DFT results

| Formula | Symmetry | System | Functional | Remark | Result |
|---|---|---|---|---|---|
| SrHfNiAs2 | I-4m2 | - | DFT (r2SCAN) | - | density 7.275 g/cm³; mean distance to the nearest neighbour 2.723 Å; lattice constant a 4.016 Å; lattice constant c 13.43 Å; mean distance from the Hf site to its 4 nearest neighbours 2.569 Å |
| Ga2 Hf1 Sc1 Ta2 | Imma, #74 | - | DFT-PBEsol | - | density of states within about 0.4 eV of the Fermi level 0.775 states/eV per atom; highest zone-centre vibration of the computed cell 237.5 cm⁻¹ |
| Al1 Ir1 Mn1 Ta1 | F-43m, #216 | - | BLYP | - | volume 15 Å³ per atom |
| TiNb2N3 | P63mc | - | DFT (r2SCAN) | - | density of states within about 0.4 eV of the Fermi level 0.568 states/eV per atom |
| Br6 K1 Pb2 Tl1 | R3, #146 | - | SOGGA | - | mean electron mass 0.70 electron masses |
| Ba2LaTaO6 | R-3 | - | hybrid DFT (HSE06) | - | calculated band gap 5.2 eV |
| Al6 Lu1 Ti1 | P-6m2, #187 | - | DFT-PBEsol | without LO-TO splitting | top optical phonon 332 cm⁻¹ |
| Ge1 Mn2 Pr1 Si1 | I4mm, #107 | - | hybrid DFT (HSE06) | - | density of states within about 0.2 eV of the Fermi level 0.267 states/eV per atom; spin polarisation near the Fermi level -29.45 %; largest spin moment on one atom 4.097 μB |
| Au1 C1 Nb2 | R-3m, #166 | under biaxial strain of +1.5% in the (10-10) plane | DFT (r2SCAN) | - | volume 15 Å³ per atom |
| Hf1 Ir1 Mg1 Rh1 | F-43m, #216 | - | HISS | - | lowest optical phonon at the zone centre (negative if imaginary) 168.1 cm⁻¹ |
| Hg5 S1 Se4 | R3m, #160 | - | PET-OMAD-S (machine-learned potential) | - | bulk modulus 51 GPa |
| Cl4 In1 O1 Os1 | C2/m, #12 | - | SCAN+rVV10 | - | energy of formation -0.9 eV per atom |